crystal, space group, system, theory, remark, result
NaGaO2, Pna21, "Mg on Ga's site, in the growth that favours it most", r2SCAN with HSE06 band edges, further charges may be stable, defect formation energy at the valence band maximum (q = 0) 1.42 eV
pyrochlore Y2Ge2O7, Fd-3m, "interstitial Ge, in the growth that favours it most", r2SCAN with HSE06 band edges, further charges may be stable, defect formation energy at the valence band maximum (q = +3) -2.92 eV; defect formation energy at the valence band maximum (q = +2) -0.90 eV
anatase TiO2, -, "C_{O} defect, in the growth limit that most favours this defect", r2SCAN with HSE06 band edges, further charges may be stable, defect formation energy at the valence band maximum (q = +4) -8.79 eV; defect formation energy at the valence band maximum (q = +2) -1.97 eV; defect formation energy at the valence band maximum (q = +1) 0.98 eV; defect formation energy at the valence band maximum (q = 0) 4.13 eV; defect formation energy at the valence band maximum (q = -1) 7.18 eV; defect formation energy at the valence band maximum (q = -2) 9.79 eV
Rb2Li14Pb3O14, Immm, "Sb_{Pb} defect, Wyckoff 2c, x = 0.5, y = 0.5, z = 0, in the chemical potential limit that most favors the defect", r2SCAN with HSE06 band edges, further charges may be stable, defect formation energy at the valence band maximum (q = +1) -1.52 eV
Ba3W2O9, R-3c, "Pm_{Ba} defect, in the growth limit that most favours this defect", r2SCAN with HSE06 band edges, -, defect formation energy at the valence band maximum (q = +1) -1.92 eV; defect formation energy at the valence band maximum (q = 0) 1.94 eV; defect formation energy at the valence band maximum (q = -1) 6.30 eV
sulvanite Cu3VS4, P-43m, "Cu_{i} defect, in the growth limit that most favours this defect", r2SCAN with HSE06 band edges, -, defect formation energy at the valence band maximum (q = -1) 2.94 eV
wolframite-type InVO4, -, "vanadium self-interstitial, in the growth limit that most favours this defect", r2SCAN with HSE06 band edges, further charges may be stable, defect formation energy at the valence band maximum (q = +5) -9.63 eV
DyNbO4, I41/a, "O_{i} defect, in the growth limit that most favours this defect", r2SCAN with HSE06 band edges, -, defect formation energy at the valence band maximum (q = +2) 1.00 eV
Zr2ON2, P1, "C_{O} defect, under growth conditions most conducive to the defect, on the 1a site at (0.29, 0.3, 0.82)", r2SCAN with HSE06 band edges, further charges may be stable, defect formation energy at the valence band maximum (q = +3) -0.60 eV
Ba3(VO)2(PO4)4, P-1, "C_{O} defect, chemical potentials from equilibrium with the compound's decomposition products, position 2i, (x, y, z) = (0.05, 0.48, 0.13)", r2SCAN with HSE06 band edges, further charges may be stable, defect formation energy at the valence band maximum (q = +3) 0.46 eV; defect formation energy at the valence band maximum (q = +2) 1.52 eV
Ba2BiTaO6, C2/m, "Ba_{Bi} defect, in the growth limit that most favours this defect", r2SCAN with HSE06 band edges, "The perfect crystal gains by a distortion that a defect or a carrier set off in another calculation, so it is probably unstable at 0 K, and these numbers are for the undistorted form", defect formation energy at the valence band maximum (q = -1) 1.23 eV
Pb2ZrTiO6, P4mm, "Nb on Zr's site, in the growth that favours it most", r2SCAN with HSE06 band edges, further charges may be stable, defect formation energy at the valence band maximum (q = +1) -2.16 eV; defect formation energy at the valence band maximum (q = 0) 0.79 eV; defect formation energy at the valence band maximum (q = -1) 4.40 eV